compound & case & method & remark & result \\
\hline
non-crystalline Ga-Zn oxide of metal composition Ga:Zn = 1:2 & Zn atom (bonded to 5 O; 3.72 Å from the defect) at an O vacancy holding two H (charge +2; as one H on metal and a hydroxyl; the missing O was bonded to 1 Ga and 3 Zn; nearest metals Ga at 1.7 Å, Zn at 2.3 Å, Zn at 2.8 Å, Zn at 3.0 Å and Zn at 3.4 Å) & LAK on r²SCAN geometries & such values missed their lab check; a learned potential made the glass & QCC C_Q for Zn-67 -13.5 MHz \\
non-crystalline In-Zn oxide of metal composition In:Zn = 1:2 & Zn atom (bonded to 3 O; to 4 O without the defect; 2.19 Å from the defect) at an O vacancy holding one H (charge -1; as H on metal; the missing O was bonded to 5 Zn; nearest metals Zn at 1.8 Å, Zn at 1.9 Å, Zn at 2.1 Å, Zn at 2.2 Å and Zn at 2.3 Å) & HSE06 on r²SCAN geometries & such values missed their lab check; a learned potential made the glass; it may ionize in a larger cell; metals trap two of the electrons, and in HSE06 such forms are almost never as stable as charge +1 & QCC C_Q for Zn-67 39.9 MHz \\
amorphous InGaZnO4 of low density (4.75 g/cm³) & Zn atom (bonded to 5 O; to 4 O without the defect; 3.53 Å from the defect) at an O vacancy with one H 4.1 Å away (charge +1; as H on metal; the missing O was bonded to 2 Ga and 1 Zn; the metals nearest to the vacant site are Zn at 2.0 Å, Ga at 2.5 Å, Ga at 3.3 Å, In at 3.6 Å and In at 3.7 Å) & HSE06 on r²SCAN geometries & such values missed their lab check; a learned potential made the glass; includes a lasting rearrangement of the glass & QCC C_Q for Zn-67 18.6 MHz \\
non-crystalline In-Zn oxide of metal composition In:Zn = 1:5 & Zn atom (bonded to 4 O; 3.64 Å from the defect) at interstitial H (charge -1; as a hydroxyl; nearest metals Zn at 2.4 Å, Zn at 2.4 Å, Zn at 2.6 Å, Zn at 2.8 Å and In at 2.9 Å) & HSE06 on r²SCAN geometries & such values missed their lab check; a learned potential made the glass; it may ionize in a larger cell; metals trap two of the electrons, and in HSE06 such forms are almost never as stable as charge +1 & QCC C_Q for Zn-67 -16.3 MHz \\
non-crystalline Ga-Zn oxide of metal composition Ga:Zn = 1:5 & Zn atom (bonded to 4 O at 1.92 to 2.08 Å) (the higher in coupling of 2 such), defect-free, quenched sample 6 & LAK on r²SCAN geometries & such values missed their lab check; a learned potential made the glass & QCC C_Q for Zn-67 23.3 MHz \\
amorphous In-Zn oxide (In:Zn = 2:1) & Zn atom (bonded to 4 O; 3.85 Å from the defect) at an O vacancy (charge 0; the missing O was bonded to 3 In; nearest metals In at 1.7 Å, In at 2.1 Å, In at 3.4 Å, In at 3.6 Å and In at 3.8 Å) & HSE06 on r²SCAN geometries & such values missed their lab check; a learned potential made the glass; it may ionize in a larger cell & QCC C_Q for Zn-67 23.9 MHz \\
non-crystalline Ga-Zn oxide of metal composition Ga:Zn = 5:1 & Zn atom (bonded to 5 O; 2.81 Å from the defect) at an O vacancy holding two H (charge +2; as one H on metal and a hydroxyl; the missing O was bonded to 3 Ga; nearest metals Ga at 1.9 Å, Ga at 2.0 Å, Ga at 2.1 Å, Zn at 3.0 Å and Ga at 3.1 Å) & r2SCAN & such values missed their lab check; a learned potential made the glass & QCC C_Q for Zn-67 -8.3 MHz; η (EFG) 0.87 \\
amorphous In-Ga-Zn oxide (In:Ga:Zn = 1:1:4) & Zn atom (bonded to 5 O at 1.90 to 2.43 Å), defect-free, quenched sample 5 & r²SCAN with semicore states & such values missed their lab check; a learned potential made the glass & QCC C_Q for Zn-67 29.6 MHz \\
In-Ga-Zn oxide (amorphous, 1:2:1 metal atomic ratio) & Zn atom (bonded to 4 O at 1.90 to 2.03 Å), defect-free, quenched sample 8 & r²SCAN with semicore states & such values missed their lab check; a learned potential made the glass & QCC C_Q for Zn-67 30.4 MHz \\
amorphous In-Ga-Zn oxide (In:Ga:Zn = 1:1:2) & Zn atom (bonded to 4 O; 2.98 Å from the defect) at an O vacancy holding two H (charge +2; as one H on metal and a hydroxyl; the missing O was bonded to 1 In, 1 Ga and 2 Zn; nearest metals Zn at 2.0 Å, Zn at 2.0 Å, In at 2.2 Å, Ga at 2.4 Å and Zn at 3.4 Å) & HSE06 on r²SCAN geometries & such values missed their lab check; a learned potential made the glass & QCC C_Q for Zn-67 -18.5 MHz \\
In-Ga-Zn oxide (amorphous, 1:3:6 metal atomic ratio) & Zn atom (neighbours O at 1.83, 1.88 and 1.89 Å; nearest metal Zn at 2.99 Å; 2.62 Å from the defect) at an O vacancy (charge +2; the missing O was bonded to 4 Zn; nearest metals Zn at 2.1 Å, Zn at 2.6 Å, Zn at 2.8 Å, Zn at 2.9 Å and Ga at 3.5 Å) & LAK on r²SCAN geometries & such values missed their lab check; a learned potential made the glass & QCC C_Q for Zn-67 59.2 MHz; η (EFG) 0.15 \\
In-Ga-Zn oxide (amorphous, 5:1:6 metal atomic ratio) & Zn atom (bonded to 5 O and 1 H; to 5 O without the defect; 1.86 Å from the defect) at interstitial H (charge -1; as H on metal; nearest metals Zn at 1.6 Å, Zn at 1.9 Å, In at 2.0 Å, Zn at 2.2 Å and In at 3.4 Å) & HSE06 on r²SCAN geometries & such values missed their lab check; a learned potential made the glass; usually not the lowest form at this charge & QCC C_Q for Zn-67 13.1 MHz \\
non-crystalline Ga-Zn oxide of metal composition Ga:Zn = 1:1 & Zn atom (bonded to 4 O; 3.76 Å from the defect) at an O vacancy (charge +2; the missing O was bonded to 2 Ga and 1 Zn; nearest metals Ga at 2.7 Å, Ga at 3.2 Å, Ga at 3.3 Å, Zn at 3.4 Å and Ga at 3.5 Å) & HSE06 on r²SCAN geometries & such values missed their lab check; a learned potential made the glass; includes a lasting rearrangement of the glass & QCC C_Q for Zn-67 17.5 MHz \\
In-Ga-Zn oxide (amorphous, 3:1:1 metal atomic ratio) & Zn atom (bonded to 4 O at 1.96 to 2.00 Å), defect-free, quenched sample 8 & r²SCAN with semicore states & such values missed their lab check; a learned potential made the glass & QCC C_Q for Zn-67 13.4 MHz \\
non-crystalline In-Zn oxide of metal composition In:Zn = 1:3 & Zn atom (bonded to 4 O; 3.55 Å from the defect) at an O vacancy (charge 0; the missing O was bonded to 4 Zn; nearest metals Zn at 1.6 Å, Zn at 1.8 Å, Zn at 1.9 Å, Zn at 2.1 Å and Zn at 3.5 Å) & LAK on r²SCAN geometries & such values missed their lab check; a learned potential made the glass & QCC C_Q for Zn-67 -16.2 MHz \\